crystal, symmetry, system, functional, remark, result
C6H16O14, P-1, at 8 GPa, r2SCAN+D3(BJ), -, orientationally averaged effective hole mass (harmonic average) 1.885 m₀
ScCuS2, R-3m, -, TASK, -, orientationally averaged effective hole mass (harmonic average) 0.564 m₀
CuPN2, I-42d, -, PBEsol, -, orientationally averaged effective hole mass (harmonic average) 1.742 m₀; Hill-averaged shear modulus GH 104.4 GPa; Young's modulus E in the Hill approximation 271.4 GPa; elastic stiffness c11 313.3 GPa; elastic stiffness c12 165.5 GPa
Ba3V2O8, R-3m, "+2% biaxial strain in the (0001) plane, other dimensions held", PBEsol, -, orientationally averaged effective hole mass (harmonic average) 2.263 m₀; mean in-plane stress (negative in compression) 2.976 GPa
BaPbIn4O8, Pm, -, PBEsol, doubtful, orientationally averaged effective hole mass (harmonic average) 2.619 m₀
Fr2TeCl6, Fm-3m, +1.6% biaxial strain in the (110) plane, PBEsol, doubtful, orientationally averaged effective hole mass (harmonic average) 2.267 m₀
chalcopyrite AgAlTe2, -, +1.5% biaxial strain in the (100) plane, PBEsol, -, orientationally averaged effective hole mass (harmonic average) 0.233 m₀; E_strain 2.049 meV per atom; mean in-plane stress (negative in compression) 0.771 GPa
Mg2CdSn3O6, Cm, -, MGGAC, -, orientationally averaged effective hole mass (harmonic average) 0.893 m₀